First-principles data

r2SCAN+rVV10 predicts that Zn2ScTe4 (zinc scandium telluride) [R-3m] has a net magnetization of 0.00 μ_B/atom.

HSE06 predicts that Hf2ZrO6 (hafnium zirconium oxide) [P42/nmc] has a net magnetization of 0.00 μ_B/atom.